First-principles data

## Ir3Ti3GeSi2 (space group P-6, no. 174)
GGA-PBE results
mean atomic volume: 14.9 Å3/atom

## Co2NiS4 (space group C2/m, no. 12)
PET-OMat-S (machine-learned potential) results
lowest zone-centre optic mode frequency (negative when imaginary): 123.4 cm⁻¹

## TlMnHfF7 (space group Cmcm)
PBE+U results
mean atomic volume: 15.7 Å3/atom

## Mn2PCl (space group P-6m2, no. 187), in the unit cell of Mn2AsCl
LDA results
computed direct gap Eg,dir: 1.075 eV

## PbNiCoFe (space group F-43m, no. 216)
PET-OMat-S (machine-learned potential) results
mean atomic volume: 14.3 Å3/atom

## Bi2NiRu (space group P-3m1, no. 164)
GGA-PBE results
mean atomic volume: 20.6 Å3/atom

## RuBiO3 (space group R3m, no. 160)
GGA-PBEsol results
formation energy: -0.93 eV atom⁻¹

## Cu2MnGaTe4 (space group I-4)
PET-OMat-S (machine-learned potential) results
polycrystalline shear modulus in the Voigt-Reuss-Hill approximation: 13.38 GPa
Hill-averaged Young's modulus: 36.70 GPa
c11: 58.22 GPa
c12: 42.11 GPa
c13: 41.79 GPa
c33: 59.89 GPa

## tetragonal Al3Zr, at 2.5 GPa
SCAN results
density of electronic states g(E) within roughly 0.2 eV on either side of the Fermi level: 0.253 states/eV per atom

## SrPbRu2O6 (space group I-42m)
GGA-PBE results
mean atomic volume: 12.5 Å3/atom

## SrNi2Ag6In3 (space group P6/mmm)
GGA-PBE results
lattice constant a: 8.493 Å
lattice parameter c: 4.076 Å

## WMoTe4 (space group P-6m2)
LDA results
formation energy: -0.22 eV atom⁻¹

## SiC (space group P63/mmc, no. 194)
optB86b-vdW results
formation energy: 0.50 eV atom⁻¹
measured: SiC (β, cubic, F-43m): formation enthalpy -65 kJ/mol (298 K)

## NbTaO5 (space group Pmm2, no. 25), shear strain of +3.6% between the [010] and [100] directions
PBE0@PBE results
computed direct gap Eg,dir: 5.249 eV

## Zn2Mg3O5 (space group R-3m, no. 166), (0001) plane strained biaxially by -3%
r²SCAN results
conduction-band effective mass: 0.36 m_0

## ReMnAl2Pb2 (space group P-4m2)
PET-OMat-S (machine-learned potential) results
formation energy: 0.21 eV atom⁻¹

## Sn3TiS8 (space group R-3m, no. 166)
HSEsol results
computed band-gap energy: 1.28 eV

## Au2Sb (space group P4/nmm, no. 129)
vdW-DF2 results
mean atomic volume: 24.0 Å3/atom

## ZnCdS2 (space group P3m1, no. 156)
Stillinger-Weber (force field) results
remark: without LO-TO splitting
highest-frequency Γ mode without LO–TO splitting: 448 cm⁻¹

## TiAg (space group P4/nmm), on the lattice of TiCd
r²SCAN results
density of electronic states g(E) within roughly 0.2 eV on either side of the Fermi level: 0.664 states/eV per atom

## Ca4HfN4 (space group P-1), +1% biaxial strain in the (100) plane
r²SCAN results
mean atomic volume: 17.1 Å3/atom

## BaCaIr2O6 (space group P4/mmm), at 3 GPa
GGA-PBE results
computed band-gap energy: 0.00 eV

## tetragonal LaOF
GGA-PBEsol results
remark: without LO-TO splitting
highest-frequency Γ mode without LO–TO splitting: 506 cm⁻¹

## NbLi4O4 (space group I4/m, no. 87), (001) plane strained biaxially by +1%
GGA-PBEsol results
lattice constant a: 7.706 Å
lattice parameter c: 3.231 Å
density ρ: 3.196 g cm⁻³
average distance from each atom to its closest neighbor: 1.931 Å
shortest center-to-vertex distance in the Li coordination polyhedron: 1.930 Å
longest Li bond length in the first coordination shell: 2.048 Å